First-principles data

compound; symmetry; theory; density [g/cm³]; cohesive energy [eV/atom]; states at Fermi level [per eV per atom]
cubic NaPd₂Sb; Fm3̄m, cubic; r²SCAN; 8.56; 3.36; 0.42